First-principles data

wurtzite GaN in P63mc, P on N's site next to a vacancy of N, charge +1, C1 symmetry, local vibrational mode: the 3rd highest of 3, mainly a stretch of Ga-P, in a phonon gap | RPBE at r2SCAN's lattice (remark: its lab check passed, but had no case like this) | harmonic wavenumber: 444 1/cm
RhSi in Pnma, antisite mixing between the sublattices, long-range order parameter 0.50, where 1 is ordered and 0 random | PBEsol (remark: the lattice partly rebuilt itself on relaxing; a cell changed shape, which a film might not allow; not fully relaxed) | typical Rh–Rh nearest-neighbor distance: 2.77 Å | typical interatomic distance from rhodium to the closest silicon atom: 2.34 Å | typical Si–Si nearest-neighbor distance: 2.57 Å